DFT results

alpha-Al2O3 (R-3c), P on O's site, charge -1, no free-carrier scattering, 1e20 defects/cm³ | HSE06 (partly with r²SCAN force constants) + T-matrix and Boltzmann transport (remark: the same calculation in r2SCAN missed its lab check on dopants that give free carriers; the defect's scattering is probably a little low) | mean phonon-defect scattering rate from the force-constant change alone (2 THz): 1.5 ns⁻¹ | mean phonon-defect scattering rate from the force-constant change alone (3 THz): 8.6 ns⁻¹ | mean phonon-defect scattering rate from the force-constant change alone (4 THz): 38 ns⁻¹ | mean phonon-defect scattering rate from the force-constant change alone (6 THz): 240 ns⁻¹ | mean phonon-defect scattering rate from the force-constant change alone (8 THz): 210 ns⁻¹ | mean phonon-defect scattering rate from the force-constant change alone (12 THz): 230 ns⁻¹
MgO (Fm-3m), As on O's site, charge +1, 2 unpaired electrons, no free-carrier scattering, 1e20 defects/cm³ | r²SCAN + T-matrix and Boltzmann transport (remark: this method missed its lab check on dopants that give free carriers; the defect's scattering is probably a little low; leaves out scattering by the defect's spin or reorientation) | mean phonon-defect scattering rate from the force-constant change alone (2 THz): 1.5 ns⁻¹ | mean phonon-defect scattering rate from the force-constant change alone (3 THz): 9.8 ns⁻¹ | mean phonon-defect scattering rate from the force-constant change alone (4 THz): 43 ns⁻¹ | mean phonon-defect scattering rate from the force-constant change alone (6 THz): 300 ns⁻¹ | mean phonon-defect scattering rate from the force-constant change alone (8 THz): 230 ns⁻¹ | mean phonon-defect scattering rate from the force-constant change alone (12 THz): 270 ns⁻¹
BN (F-43m), As_B, N_defect = 1e20 cm^-3, charge state +2, free-carrier scattering omitted | PBEsol (partly with r²SCAN force constants) + T-matrix and Boltzmann transport (remark: the same calculation in r2SCAN missed its lab check on dopants that give free carriers; the defect's scattering is probably a little low; from a small supercell, whose images affect the defect strongly) | mean phonon-defect scattering rate from the force-constant change alone (3 THz): 0.034 ns⁻¹ | mean phonon-defect scattering rate from the force-constant change alone (4 THz): 0.11 ns⁻¹ | mean phonon-defect scattering rate from the force-constant change alone (6 THz): 0.68 ns⁻¹ | mean phonon-defect scattering rate from the force-constant change alone (8 THz): 2.5 ns⁻¹ | mean phonon-defect scattering rate from the force-constant change alone (12 THz): 20 ns⁻¹ | mean phonon-defect scattering rate from the force-constant change alone (16 THz): 63 ns⁻¹
beta-Si3N4, Zn_i, N_defect = 1e20 cm^-3, charge state +2, free-carrier scattering omitted | r²SCAN + T-matrix and Boltzmann transport (remark: this method missed its lab check on dopants that give free carriers; the defect's scattering is probably a little low; this method makes the pure crystal's conductivity far too high; rough, as an atom is too loosely held to be harmonic) | mean phonon-defect scattering rate from the force-constant change alone (2 THz): 0.27 ns⁻¹ | mean phonon-defect scattering rate from the force-constant change alone (3 THz): 3.1 ns⁻¹ | mean phonon-defect scattering rate from the force-constant change alone (4 THz): 4.2 ns⁻¹ | mean phonon-defect scattering rate from the force-constant change alone (6 THz): 32 ns⁻¹ | mean phonon-defect scattering rate from the force-constant change alone (8 THz): 63 ns⁻¹ | mean phonon-defect scattering rate from the force-constant change alone (12 THz): 66 ns⁻¹
zinc-blende InAs (F-43m), S_As, N_defect = 1e20 cm^-3, charge state +1, free-carrier scattering omitted | PBEsol (partly with r²SCAN force constants) + T-matrix and Boltzmann transport (remark: the same calculation in r2SCAN missed its lab check on dopants that give free carriers; the defect's scattering is probably a little low; the host's gap nearly or wholly closes in this functional) | mean phonon-defect scattering rate from the force-constant change alone (0.5 THz): 0.0056 ns⁻¹ | mean phonon-defect scattering rate from the force-constant change alone (1 THz): 0.62 ns⁻¹ | mean phonon-defect scattering rate from the force-constant change alone (1.5 THz): 20 ns⁻¹ | mean phonon-defect scattering rate from the force-constant change alone (2 THz): 12 ns⁻¹
diamond cubic Si (Fd-3m), Te_Si, q = +1, S = 1/2, n_def = 1 × 10²⁰ cm⁻³, no scattering by free electrons or holes | PBEsol (partly with r²SCAN force constants) + T-matrix and Boltzmann transport (remark: the same calculation in r2SCAN missed its lab check on dopants that give free carriers; leaves out scattering by the defect's spin or reorientation; from a small supercell, whose images affect the defect strongly; sensitive to a small gap between the defect's levels) | mean phonon-defect scattering rate from the force-constant change alone (1 THz): 0.19 ns⁻¹ | mean phonon-defect scattering rate from the force-constant change alone (1.5 THz): 1.1 ns⁻¹ | mean phonon-defect scattering rate from the force-constant change alone (2 THz): 4.9 ns⁻¹ | mean phonon-defect scattering rate from the force-constant change alone (3 THz): 140 ns⁻¹ | mean phonon-defect scattering rate from the force-constant change alone (4 THz): 79 ns⁻¹ | mean phonon-defect scattering rate from the force-constant change alone (6 THz): 67 ns⁻¹
rutile SnO2 (P42/mnm), Si_Sn, neutral defects at 1e20 cm⁻³ | PBEsol (partly with r²SCAN force constants) + T-matrix and Boltzmann transport (remark: the same calculation in r2SCAN missed its lab check) | mean phonon-defect scattering rate from the force-constant change alone (1.5 THz): 0.50 ns⁻¹ | mean phonon-defect scattering rate from the force-constant change alone (2 THz): 1.6 ns⁻¹ | mean phonon-defect scattering rate from the force-constant change alone (3 THz): 19 ns⁻¹ | mean phonon-defect scattering rate from the force-constant change alone (4 THz): 46 ns⁻¹ | mean phonon-defect scattering rate from the force-constant change alone (6 THz): 43 ns⁻¹ | mean phonon-defect scattering rate from the force-constant change alone (8 THz): 120 ns⁻¹
zinc-blende AlAs, Cu_i, N_defect = 1e20 cm^-3, charge state +1, free-carrier scattering omitted | r²SCAN + T-matrix and Boltzmann transport (remark: this method missed its lab check on dopants that give free carriers; the defect's scattering is probably a little low) | mean phonon-defect scattering rate from the force-constant change alone (0.5 THz): 0.0037 ns⁻¹ | mean phonon-defect scattering rate from the force-constant change alone (1 THz): 0.078 ns⁻¹ | mean phonon-defect scattering rate from the force-constant change alone (1.5 THz): 0.71 ns⁻¹ | mean phonon-defect scattering rate from the force-constant change alone (2 THz): 10 ns⁻¹ | mean phonon-defect scattering rate from the force-constant change alone (3 THz): 55 ns⁻¹ | mean phonon-defect scattering rate from the force-constant change alone (4 THz): 33 ns⁻¹
cubic BAs, Mg_i, N_defect = 1e20 cm^-3, charge state +2, free-carrier scattering omitted | r²SCAN + T-matrix and Boltzmann transport (remark: this method missed its lab check on dopants that give free carriers) | mean phonon-defect scattering rate from the force-constant change alone (1.5 THz): 0.10 ns⁻¹ | mean phonon-defect scattering rate from the force-constant change alone (2 THz): 0.36 ns⁻¹ | mean phonon-defect scattering rate from the force-constant change alone (3 THz): 2.3 ns⁻¹ | mean phonon-defect scattering rate from the force-constant change alone (4 THz): 13 ns⁻¹ | mean phonon-defect scattering rate from the force-constant change alone (6 THz): 88 ns⁻¹ | mean phonon-defect scattering rate from the force-constant change alone (8 THz): 84 ns⁻¹
3C-SiC, Fe_Si, neutral defects at 1e20 cm⁻³ | HSE06 (partly with r²SCAN force constants) + T-matrix and Boltzmann transport (remark: the same calculation in r2SCAN missed its lab check; from a small supercell, whose images affect the defect strongly) | mean phonon-defect scattering rate from the force-constant change alone (2 THz): 0.032 ns⁻¹ | mean phonon-defect scattering rate from the force-constant change alone (3 THz): 0.17 ns⁻¹ | mean phonon-defect scattering rate from the force-constant change alone (4 THz): 0.57 ns⁻¹ | mean phonon-defect scattering rate from the force-constant change alone (6 THz): 2.8 ns⁻¹ | mean phonon-defect scattering rate from the force-constant change alone (8 THz): 15 ns⁻¹ | mean phonon-defect scattering rate from the force-constant change alone (12 THz): 23 ns⁻¹
beta-Ga2O3, N_O, 3-fold O site (2 tetrahedral Ga neighbors), q = 0, 1 unpaired e⁻, defect density 1e20 cm^-3 | PBEsol (partly with r²SCAN force constants) + T-matrix and Boltzmann transport (remark: the same calculation in r2SCAN missed its lab check; leaves out scattering by the defect's spin or reorientation) | mean phonon-defect scattering rate from the force-constant change alone (1.5 THz): 0.17 ns⁻¹ | mean phonon-defect scattering rate from the force-constant change alone (2 THz): 0.71 ns⁻¹ | mean phonon-defect scattering rate from the force-constant change alone (3 THz): 2.2 ns⁻¹ | mean phonon-defect scattering rate from the force-constant change alone (4 THz): 15 ns⁻¹ | mean phonon-defect scattering rate from the force-constant change alone (6 THz): 33 ns⁻¹
wurtzite ZnO, Ti_Zn, N_defect = 1e20 cm^-3, charge state +2, free-carrier scattering omitted | r²SCAN + T-matrix and Boltzmann transport (remark: this method missed its lab check on dopants that give free carriers; the defect's scattering is probably a little low; the longest shear waves are probably too slow) | mean phonon-defect scattering rate from the force-constant change alone (0.5 THz): 0.036 ns⁻¹ | mean phonon-defect scattering rate from the force-constant change alone (1 THz): 0.35 ns⁻¹